Within r2SCAN meta-GGA, an O atom (bonded to 2 In, 1 Ga and 1 Zn; 2.86 Å from the defect) at an O vacancy holding two H (charge 0; as two H on metals; the missing O was bonded to 3 In and 1 Ga; nearest metals Ga at 1.7 Å, In at 2.1 Å, In at 2.3 Å, In at 2.6 Å and Zn at 3.4 Å) in InGaZnO₄ in the amorphous phase (remark: such values missed their lab check; a learned potential made the glass; the sign means little, as η is near 1) is found to have a ¹⁷O QCC (C_Q) of 2.09 MHz and an EFG asymmetry parameter η of 0.95.

An O atom (bonded to 3 Ga; 3.22 Å from the defect) at an O vacancy (charge +2; the missing O was bonded to 2 In and 1 Ga; nearest metals In at 2.1 Å, In at 2.7 Å, Ga at 3.0 Å, Ga at 3.1 Å and Ga at 3.2 Å) in amorphous In-Ga mixed oxide with a molar In-to-Ga ratio of 1:1 was studied in LAK on r2SCAN geometries (remark: such values missed their lab check; a learned potential made the glass; includes a lasting rearrangement of the glass), where its ¹⁷O QCC (C_Q) equals 5.89 MHz.

Within HSE06 on r2SCAN geometries, an O atom (neighbours Ga at 1.91 Å (which has 4 O), Zn at 1.92 Å (4 O), Zn at 1.97 Å (3 O), Zn at 2.06 Å (3 O); 2.77 Å from the defect) at an O vacancy (charge 0; the missing O was bonded to 4 Zn; nearest metals Zn at 1.6 Å, Zn at 1.7 Å, Zn at 1.7 Å, Zn at 1.9 Å and Zn at 3.7 Å) in amorphous Ga-Zn oxide (Ga:Zn = 1:5) (remark: such values missed their lab check; a learned potential made the glass) is found to have a ¹⁷O QCC (C_Q) of -3.70 MHz and an EFG asymmetry parameter η of 0.57.

An O atom (bonded to 1 In and 3 Zn at 1.97 to 2.12 Å) in amorphous indium gallium zinc oxide with an atomic ratio of In:Ga:Zn = 1:3:2 (defect-free, quenched sample 1) was studied in r2SCAN meta-GGA (remark: such values missed their lab check; a learned potential made the glass), where its ¹⁷O QCC (C_Q) equals 1.44 MHz and its EFG asymmetry parameter η equals 0.38.